Computed values

Q: What does DFT (PBE) give for a film, in (0001) orientation, of GaP (film thickness ~13 Å)?
A: The work function φ is 4.4 eV.

Q: What does DFT (PBEsol) give for a film, in (10-10) orientation, of AuZnGa (thickness: approx. 12 Å, indexing: ordered cell, substitution: Cu for outermost Au)?
A: The work function φ is 4.6 eV.

Task: estimate the r2SCAN+rVV10 result for a 2D sheet of ZrMoSe<sub>2</sub>Te<sub>2</sub> (space group #6) (layer number N = 1).
Answer: work function φ 5.0 eV

Q: What does DFT (PBEsol) give for the neutral Va<sub>Hf</sub> defect in a sheet of HfSe<sub>2</sub> (cell size N<sub>atoms</sub> = 36)?
A: The work function φ is 6.0 eV.

Task: estimate the DFT (PBEsol) result for LaPtGe (110) (space group #109) (6.1 Å thick film).
Answer: work function φ 3.6 eV

Q: What does DFT (PBEsol) give for CdAl (10-10) (space group #166) (6.0 Å thick film)?
A: The work function φ is 4.3 eV.

Task: estimate the r2SCAN meta-GGA result for ordered Mg<sub>1.5</sub>Zn<sub>0.5</sub>In (010) (space group #189) (9.9 Å thick film).
Answer: work function φ 3.6 eV

Task: estimate the DFT (PBE) result for Ru<sub>2</sub>Rh (001) (space group #63) (10.7 Å thick film).
Answer: work function φ 5.1 eV

Task: estimate the DFT (PBE) result for the (101) surface of MoN (space group I4/mmm) (5.5 Å film).
Answer: work function φ 4.5 eV
Experiment gives MoN (phase not stated) a work function of 5.33 eV (capacitor top electrode material).

Q: What does rSCAN give for a 2D sheet of HfSbCl (space group #156) (3 layers thick) (remark: doubtful)?
A: The work function φ is 4.0 eV.

Task: estimate the DFT-LDA result for Cu<sub>2</sub>TlTe<sub>2</sub> (101) (space group #139) (11.7 Å thick film).
Answer: work function φ 5.1 eV

Task: estimate the r2SCAN meta-GGA result for PtNiGe (010) (space group #59) (11.0 Å thick film).
Answer: work function φ 5.0 eV

Task: estimate the r2SCAN meta-GGA result for hcp Cu (0001) (space group #194) (8.2 Å thick film).
Answer: work function φ 4.8 eV
Experimentally, Cu (Fm-3m) has a work function of 4.48 eV (clean surface).

Q: What does r2SCAN meta-GGA give for face-centered cubic Pt (110) (6.9 Å thick film)?
A: The work function φ is 5.0 eV.
In experiments on it, the work function is 5.5 eV (single crystal, (110) face).

Task: estimate the DFT (PBEsol) result for CoNiAl<sub>2</sub> (010) (space group #26) (14.8 Å thick film).
Answer: work function φ 4.3 eV

Task: estimate the DFT (PBE) result for ordered PtGe<sub>0.5</sub>Si<sub>0.5</sub> (010) (space group #26) (6.1 Å thick film).
Answer: work function φ 4.7 eV

Q: What does rSCAN give for BaNiS<sub>2</sub> (100) (space group #129) (4.3 Å thick film)?
A: The work function φ is 4.1 eV.

Task: estimate the DFT (PBE) result for IrPd<sub>2</sub>NiGe<sub>2</sub> (010) (space group #11) (3.8 Å thick film).
Answer: work function φ 4.8 eV

Task: estimate the DFT (PBE) result for body-centered cubic Ta (001) (8.3 Å thick film).
Answer: work function φ 3.8 eV
In the lab, it shows a work function of 4.15 eV (single crystal, (001) face).

Task: estimate the DFT (PBE) result for the (100) surface of rutile VO2 (space group P42/mnm) (6.8 Å film).
Answer: work function φ 5.7 eV
In experiments on VO2 (P21/c), the work function is 4.81 eV.

Q: What does RPBE give for Cs<sub>2</sub>ZrPAs (010) (space group #71) (8.0 Å thick film)?
A: The work function φ is 2.4 eV.

Q: What does DFT (PBEsol) give for the (100) surface of VS2 (space group P42/mnm) (11.3 Å film)?
A: The work function φ is 5.7 eV.

Task: estimate the DFT (PBEsol) result for CoNiRu (010) (space group #44) (7.1 Å thick film).
Answer: work function φ 5.2 eV

Task: estimate the DFT (PBE) result for the (010) surface of Ta4WC5 (space group Immm) (8.8 Å film).
Answer: work function φ 3.7 eV

Q: What does r2SCAN meta-GGA give for a (010) film of NiCu2 (about 11 Å thick, with Al for the outermost Cu)?
A: The work function φ is 4.7 eV.

Q: What does revPBE give for a 2D sheet of PdNb<sub>2</sub>S<sub>6</sub> (space group #12) (2 layers thick)?
A: The work function φ is 5.6 eV.

Q: What does revPBE+D3(BJ) give for LiAg<sub>2</sub>Cd (110) (space group #225) (11.7 Å thick film)?
A: The work function φ is 3.8 eV.

Q: What does DFT (PBEsol) give for a film, in (0001) orientation, of NbSi<sub>2</sub> (film thickness ~9 Å)?
A: The work function φ is 4.1 eV.

Q: What does DFT (PBE) give for Li<sub>9</sub>Al<sub>4</sub> (100) (space group #2) (4.3 Å thick film)?
A: The work function φ is 3.0 eV.

Task: estimate the DFT (PBEsol) result for RuPdNiSi<sub>6</sub> (100) (space group #107) (3.9 Å thick film).
Answer: work function φ 4.5 eV

Task: estimate the DFT (PBE) result for Ni<sub>4</sub>InSb (11-20) (space group #187) (8.4 Å thick film).
Answer: work function φ 4.5 eV

Task: estimate the r2SCAN+D3(BJ)-ATM result for WGeSi (110) (space group #107) (11.6 Å thick film).
Answer: work function φ 4.3 eV